| Formula | Space group | System | Theory | Remark | Result |
|---|---|---|---|---|---|
| LaAuAl3 | I4mm | - | PW91 | - | density of states N(E) averaged over approximately E_F ± 0.2 eV 0.258 states/eV per atom |
| ZrVW | Imma | - | DFT-r2SCAN | - | density of states N(E) averaged over approximately E_F ± 0.2 eV 1.177 states/eV per atom |
| CoTe2 (cobalt ditelluride) | - | two-dimensional crystal, isotropic in-plane strain of +2% | MS2 | - | density of states N(E) averaged over approximately E_F ± 0.2 eV 0.738 states/eV per atom |
| NiW2 | Fm-3m | - | DFT (LDA) | - | density of states N(E) averaged over approximately E_F ± 0.2 eV 1.234 states/eV per atom; ⟨v_F⟩ 3.666 10⁵ m/s |
| AuSbS2 | P4mm | - | LDA (VWN) | doubtful | density of states N(E) averaged over approximately E_F ± 0.2 eV 0.257 states/eV per atom |
| Nb3C2 | P63/mmc | - | optB88-vdW | - | density of states N(E) averaged over approximately E_F ± 0.2 eV 0.679 states/eV per atom |
| TiCu | P4/nmm | (001) biaxial strain, ε = -1.5% | WC | - | density of states N(E) averaged over approximately E_F ± 0.2 eV 0.575 states/eV per atom; ⟨v_F⟩ 4.105 10⁵ m/s |
| Li2Eu | Fd-3m | - | DFT-r2SCAN | - | density of states N(E) averaged over approximately E_F ± 0.2 eV 0.896 states/eV per atom; spin polarization near the Fermi level 57.75 %; largest atomic spin magnetic moment 6.738 Bohr magnetons |